First-principles data

Formula & Functional & Remark & Θ(O) [ML] \\
\hline
oxygen adsorbed on Rh(111) after dosing 30 L O2 at 200 K & kinetic Monte Carlo on r²SCAN (VASP) & - & 0.39 \\
O adlayer formed by exposing a monolayer of Rh on Ru(0001) to 30 langmuir of O2 at 200 K & kinetic Monte Carlo on the mean of r²SCAN and BEEF-vdW & - & 0.35 \\
oxygen adsorbed on Mo(110) after dosing 1000 L O2 at 250 K & kinetic Monte Carlo on the mean of r²SCAN and BEEF-vdW & - & 1 \\
oxygen on a monolayer of Pt on Ru(0001), after 3 L of O2 at 350 K & kinetic Monte Carlo on r²SCAN (VASP) & - & 0.00 \\
O adlayer formed by exposing a monolayer of Pd on Ru(0001) to 30 langmuir of O2 at 400 K & kinetic Monte Carlo on the mean of r²SCAN and BEEF-vdW & - & 0.00 \\
oxygen adsorbed on Zr(0001) after dosing 1000 L O2 at 300 K & kinetic Monte Carlo on r²SCAN (VASP) & - & 1 \\
oxygen on Pd(111), after 300 L of O2 at 600 K & kinetic Monte Carlo on the mean of r²SCAN and BEEF-vdW & - & 0.15 \\
O adlayer formed by exposing a monolayer of Pt on Ir(111) to 100 langmuir of O2 at 300 K & kinetic Monte Carlo on the mean of r²SCAN and BEEF-vdW & - & 0.00 \\
oxygen adsorbed on Ti(0001) after dosing 36.5 L O2 at 300 K & kinetic Monte Carlo on r²SCAN (VASP) & - & 0.52 \\
O adlayer formed by exposing a monolayer of Pd on Pt(111) to 1 langmuir of O2 at 700 K & kinetic Monte Carlo on the mean of r²SCAN and BEEF-vdW & a saddle wasn't confirmed & 0.00 \\
oxygen adsorbed on Ru(0001) after dosing 1.5 L O2 at 200 K & kinetic Monte Carlo on r²SCAN (VASP) & - & 0.06 \\
oxygen adsorbed on Re(0001) after dosing 12 L O2 at 400 K & kinetic Monte Carlo on the mean of r²SCAN and BEEF-vdW & a saddle wasn't confirmed & 0.52 \\